Simulation summary

## amorphous HfO2 with 6.7 OH per 100 Å² of surface, reaction PH3 → PH2* + H*, slab cell with a surface area of 1.19 nm²
r²SCAN+rVV10 results
remark: one patch of a glass that a learned potential made; other bonds change too
bond distance of the new P-O bond in the final state: 1.64 Å
bond distance of the new H-Hf bond in the final state: 1.94 Å

## clean α-Al2O3(0001) surface, C atom (in CH3; bonded to 3 H, and to Al of the surface) of reacted SiMe3(OH) (split into C2H7OSi (on Al and O) and CH3 (on Al)), at a coverage of 0.73/nm²
PBEsol ΔSCF on r²SCAN+rVV10 geometries results
remark: not checked against measurements; other products may be lower
core-level C 1s binding-energy shift (relative to C bonded to 3 H and Si in gaseous SiMe3(OH)): -1.68 eV

## free-standing GaSe monolayer with Cd at the Ga site
r²SCAN+rVV10 results
stable defect charge q (EF = midgap): -1 e

## amorphous phase of In-Ga-Zn-O with 1:1:4 cation stoichiometry, O atom (bonded to 4 Zn; 3.24 Å from the defect) at an O vacancy (charge 0; the missing O was bonded to 1 Ga and 2 Zn; nearest metals Ga at 1.5 Å, Zn at 1.7 Å, Zn at 1.7 Å, Zn at 3.4 Å and Zn at 3.4 Å)
HSE06 on r²SCAN geometries results
remark: such values missed their lab check; a learned potential made the glass
¹⁷O NMR quadrupolar coupling parameter C_Q: 1.48 MHz

## CN adlayer on the Ru(10-15) surface, lateral cell area: 1.35 nm²
rev-vdW-DF2 results
work function Φ at 7.4 nm⁻²: 5.99 eV
mean Bader partial charge summed over each adsorbate, at 7.4 adsorbates per square nanometer: -0.79 e
work function Φ at 8.9 nm⁻²: 6.70 eV
mean Bader partial charge summed over each adsorbate, at 8.9 adsorbates per square nanometer: -0.72 e

## Si–N bond cleavage by aqueous NH2O⁻ in the silicon nitride cluster model Si(OH)3-NH2, 3 additional explicit H₂O, etchant at 1 mol L⁻¹, associative reaction path
DLPNO-CCSD(T)/CBS//B3LYP-D4 plus ωB97M-V/SMD solvation results
remark: this method missed its lab check
ΔG of the reactant complex vs. separated reactants (25 °C): -21.3 kJ/mol
Gibbs free energy of the first transition state (Si-O bond formation) relative to the separated reactants at 25 °C: 18.5 kJ/mol
ΔG of the first intermediate (adduct) vs. separated reactants at 25 °C: 5.0 kJ/mol
ΔG of TS2 vs. separated reactants (H transfer, 25 °C): 22.8 kJ/mol
relative free energy at 25 °C of the adduct formed as the second intermediate, with the sum of the isolated reactants set to zero: 4.6 kJ/mol
free energy of the H-transfer transition state TS3 relative to the isolated reactants at 25 °C: 6.6 kJ/mol

## reaction cyclo[CH2CHCHCHCHCH]* → C6H6* + H* on Si-terminated C49-TiSi2(021) (axes a < c < b)
rev-vdW-DF2 results
remark: this method missed its lab check; the surface itself rearranges
forward activation barrier from the adsorbed reactant: 1.00 eV

## fcc Rh Σ9 (221)[1-10] symmetrical tilt grain boundary with Ni impurity, 0.87 nm² per solute atom
r²SCAN results
remark: not checked against measurements; the host has moments that may be an artifact
surface binding energy of the solute relative to a substitutional site in bulk Rh, negative for binding, at the most stable site on either fracture surface: -0.33 eV